| Crystal | System | Theory | Remark | Gibbs energy barrier at 80 °C (largest rise from the reactants or any minimum reached first) [kJ/mol] | Log10 of the Eyring rate per bond in s⁻¹ (80 °C, 1 mol/L of etchant) |
|---|---|---|---|---|---|
| aqueous Ge–H oxidation of GeH3-H with HO2⁻ as the oxidizing agent | one-step oxidation, [etchant] = 1 M, 3 extra explicit H2O | ωB97M-V/SMD//B3LYP-D4 | this method missed its lab check; the change with temperature is unreliable; probably too high, as this functional overestimates saddles with a long O-O bond; ωB97M-V's barriers for Ge and SiGe are far above those from measured etch rates | 146.5 | -8.8 |